compound & system & method & remark & quadrupole coupling C_Q of ⁷¹Ga [MHz] \\
\hline
amorphous ternary oxide containing gallium and zinc in a mole ratio of 1 to 1 & Ga atom (bonded to 3 O and 2 H; to 4 O without the defect; 1.87 Å from the defect) at an O vacancy holding two H (charge 0; as two H on metals; the missing O was bonded to 2 Ga and 1 Zn; nearest metals Ga at 1.8 Å, Ga at 1.9 Å, Zn at 2.4 Å, Zn at 2.6 Å and Ga at 3.4 Å) & LAK on r2SCAN geometries & such values missed their lab check; a learned potential made the glass; includes a lasting rearrangement of the glass & 34.8 \\